DFT results

| Formula | System | Theory | d$_{min}$(N–Ru), adsorbate N to surface Ru [Å] | Intramolecular N–H bond length of the adsorbed species [Å] | Intra-adsorbate N–N bond length [Å] |
|---|---|---|---|---|---|
| NH$_{2}$NH on Ru(10$\bar{1}$5) precovered with C6H10 (2,3-dimethylbutadiene) at 1.2 per nm² | 1.69 nm² cell, dmbd: 2,3-dimethylbutadiene | rev-vdW-DF2 | 2.13 | 1.03 | 1.45 |